First-principles data

We ran AM05 on LiSr4Fe3O12 (Im-3m) (remark: doubtful) and found that its electron spin polarization in an energy window around EF is 8.51 %. When MnRh2In (P4/mmm) (under -1% of biaxial strain in the (001) plane) is calculated with BEEF-vdW, the DOS within ~0.4 eV of EF is 0.611 states/eV per atom, the electron spin polarization in an energy window around EF is 62.56 % and the maximum local spin moment is 3.566 μB. When ordered In0.8Ga0.2As(1 0 0) surface (I-4m2) (8.5 Å film) is calculated with DFT-LDA, the E_vac − E_CBM is 4.15 eV. We ran MACE-MPA-0 (machine-learned potential) on CaAgAsO4(1 0 0) surface (I-4) (11.1 Å film) and found that its surface energy is 0.53 J/m2.